| Compound | Symmetry | System | Method | Remark | ΔH_f [eV per atom] |
|---|---|---|---|---|---|
| MgZn2S3 | Cm | Cm order | DFT (PBE) | doubtful: it includes the strain energy of another functional's geometry | -1.0 |
| Al₃NPAs | P3m1 | - | PBE+D3 | - | -0.5 |
| Ni₂Cu | I4/mmm | - | DFT (PBEsol) | - | 0.6 |
| Fe₂CuPt₃Ni₂ | Pmmm | - | rVV10 | not the ground state; doubtful: it includes the strain energy of another functional's geometry | -0.1 |
| Hg₂Zn₃S₃Se₂ | R3m | - | revTPSS | doubtful: it includes the strain energy of another functional's geometry | -0.4 |
| PbGe7 | P3m1 | - | DFT (PBE) | - | 0.1 |
| Ge₂Si₅C₅ | P3m1 | - | rev-vdW-DF2 | - | 0.5 |
| K₄SbTaO₆ | P3 | - | SevenNet-l3i5+D3(BJ) (machine-learned potential) | - | -2.0 |